Computed values

crystal, symmetry, functional, magnetic moment per atom [Bohr magnetons per atom]
pyrochlore lanthanum hafnium oxide, "Fd-3m, cubic", r²SCAN, 0.00